Calculated properties

* rhombohedral bismuth, +3% uniaxial strain along [1-100]: HSE12s near-Fermi-level density of states (DOS, window half-width ≈ 0.2 eV) 0.050 states/eV per atom, ΔE vs. the undeformed cell 5.065 meV per atom, tension-positive uniaxial stress 1.533 GPa
* IrPdCuGa (space group No. 216), -2% biaxial strain in the (001) plane: rev-vdW-DF2 near-Fermi-level density of states (DOS, window half-width ≈ 0.2 eV) 0.338 states/eV per atom, ⟨vF⟩ 5.926 10⁵ m/s, ΔE vs. the undeformed cell 5.068 meV per atom, mean in-plane stress σ∥ (positive = tensile) -2.531 GPa
* TaNbAsP (space group Pmm2): DFT (LDA) near-Fermi-level density of states (DOS, window half-width ≈ 0.2 eV) 0.107 states/eV per atom
* HfTaWMo (space group No. 47): rSCAN near-Fermi-level density of states (DOS, window half-width ≈ 0.2 eV) 1.176 states/eV per atom, ⟨vF⟩ 5.227 10⁵ m/s
* Sr2Mg2Au2Si3Ge (space group No. 5): OFR2 near-Fermi-level density of states (DOS, window half-width ≈ 0.2 eV) 0.247 states/eV per atom
* Lu3SeS2 (space group No. 164): DFT-PBEsol near-Fermi-level density of states (DOS, window half-width ≈ 0.2 eV) 0.435 states/eV per atom, arithmetic mean of the Voigt and Reuss shear moduli 44.22 GPa, Young's modulus E in the Hill approximation 116.2 GPa, elastic stiffness coefficient c11 163.4 GPa, elastic stiffness coefficient c12 56.03 GPa, elastic stiffness coefficient c13 90.96 GPa
* LaNi3Cu2 (space group P6/mmm), +1.2% biaxial strain in the (0001) plane: DFT (r2SCAN) near-Fermi-level density of states (DOS, window half-width ≈ 0.2 eV) 0.551 states/eV per atom, ΔE vs. the undeformed cell 3.019 meV per atom, mean in-plane stress σ∥ (positive = tensile) 2.808 GPa
* SrAg2InGe (space group No. 44): HISS near-Fermi-level density of states (DOS, window half-width ≈ 0.2 eV) 0.324 states/eV per atom
* CaTiIr2Ge (space group I-4m2): DFT-PBEsol near-Fermi-level density of states (DOS, window half-width ≈ 0.2 eV) 0.671 states/eV per atom, arithmetic mean of the Voigt and Reuss shear moduli 34.25 GPa, Young's modulus E in the Hill approximation 95.16 GPa, elastic stiffness coefficient c11 159.0 GPa, elastic stiffness coefficient c12 122.2 GPa, elastic stiffness coefficient c13 129.0 GPa
* Ta2Cu2In (space group No. 139): hybrid DFT (HSE06) near-Fermi-level density of states (DOS, window half-width ≈ 0.2 eV) 0.655 states/eV per atom
* TaW (space group Cmm2): hybrid DFT (HSE06) near-Fermi-level density of states (DOS, window half-width ≈ 0.2 eV) 0.625 states/eV per atom
* Pd4AuCu (space group No. 123): r²SCAN+rVV10 near-Fermi-level density of states (DOS, window half-width ≈ 0.2 eV) 1.208 states/eV per atom
* Mo2AlSb3 (space group No. 115), on the lattice of Nb2AlSb3: rSCAN near-Fermi-level density of states (DOS, window half-width ≈ 0.2 eV) 0.797 states/eV per atom
* Al4AsS3 (space group No. 139), +2.4% uniaxial strain along [001]: rVV10 near-Fermi-level density of states (DOS, window half-width ≈ 0.2 eV) 0.326 states/eV per atom
* Ta4NbW (space group No. 12), +1.6% biaxial strain in the (010) plane: r²SCAN+D3(BJ) near-Fermi-level density of states (DOS, window half-width ≈ 0.2 eV) 1.115 states/eV per atom, ΔE vs. the undeformed cell 8.540 meV per atom, mean in-plane stress σ∥ (positive = tensile) 4.686 GPa
* Ta4WCr (space group No. 123): DFT (r2SCAN) near-Fermi-level density of states (DOS, window half-width ≈ 0.2 eV) 1.027 states/eV per atom
* Mo2Nb3N5 (space group No. 187): DFT-PBEsol near-Fermi-level density of states (DOS, window half-width ≈ 0.2 eV) 0.413 states/eV per atom, arithmetic mean of the Voigt and Reuss shear moduli 192.4 GPa, Young's modulus E in the Hill approximation 488.4 GPa, elastic stiffness coefficient c11 616.6 GPa, elastic stiffness coefficient c12 184.2 GPa, elastic stiffness coefficient c13 208.9 GPa
* ZrTaAg (space group No. 129): DFT (r2SCAN) near-Fermi-level density of states (DOS, window half-width ≈ 0.2 eV) 0.858 states/eV per atom, ħω_p (directional average) 4.693 eV, Drude ħω_p (ab-plane component) 5.074 eV, ωp ∥ c 3.821 eV, direction-averaged resistivity scaling figure of merit (ρ0λ) 10.21 10⁻¹⁶ Ω m², product of resistivity and electron mean free path in the ab plane 8.534 10⁻¹⁶ Ω m²
* Pb2Sc2STe4 (space group No. 160): DFT (LDA) near-Fermi-level density of states (DOS, window half-width ≈ 0.2 eV) 0.197 states/eV per atom
* Pt6Al2B (space group No. 225): LDA (VWN) near-Fermi-level density of states (DOS, window half-width ≈ 0.2 eV) 0.476 states/eV per atom
* Ge2C (space group No. 119): DFT (r2SCAN) near-Fermi-level density of states (DOS, window half-width ≈ 0.2 eV) 0.025 states/eV per atom
* La2GaSe (space group No. 166): SOGGA near-Fermi-level density of states (DOS, window half-width ≈ 0.2 eV) 0.587 states/eV per atom
* LaCuSi2 (space group No. 166): hybrid DFT (HSE06) near-Fermi-level density of states (DOS, window half-width ≈ 0.2 eV) 0.220 states/eV per atom, ⟨vF⟩ 6.231 10⁵ m/s
* Ir2Ru (space group No. 71): LDA (VWN) near-Fermi-level density of states (DOS, window half-width ≈ 0.2 eV) 0.875 states/eV per atom, ⟨vF⟩ 6.014 10⁵ m/s
* LaMo2Si2C (space group No. 123), +2.4% uniaxial strain along [110]: r²SCAN+SOC near-Fermi-level density of states (DOS, window half-width ≈ 0.2 eV) 0.428 states/eV per atom, ΔE vs. the undeformed cell 7.251 meV per atom, tension-positive uniaxial stress 5.818 GPa
* WSiC2 (space group Pmn21): LAK near-Fermi-level density of states (DOS, window half-width ≈ 0.2 eV) 0.446 states/eV per atom
* AlB4P5 (space group No. 160): DFT (r2SCAN) near-Fermi-level density of states (DOS, window half-width ≈ 0.2 eV) 0.057 states/eV per atom
* Ti4CN3 (space group No. 139), on the lattice of Zr4CN3: DFT (r2SCAN) near-Fermi-level density of states (DOS, window half-width ≈ 0.2 eV) 0.403 states/eV per atom
* TiMo5Ir2 (space group P-4m2): rVV10 near-Fermi-level density of states (DOS, window half-width ≈ 0.2 eV) 1.034 states/eV per atom
* V6Ga2C (space group No. 71): DFT (LDA) (remark: doubtful: the result may owe much to the strain of another method's geometry) near-Fermi-level density of states (DOS, window half-width ≈ 0.2 eV) 0.834 states/eV per atom
* Ta2Nb3CN4 (space group No. 156): hybrid DFT (HSE06) near-Fermi-level density of states (DOS, window half-width ≈ 0.2 eV) 0.196 states/eV per atom
* Ca4La4IrRu (space group No. 139), -0.5% biaxial strain in the (001) plane: r²SCAN+SOC near-Fermi-level density of states (DOS, window half-width ≈ 0.2 eV) 0.828 states/eV per atom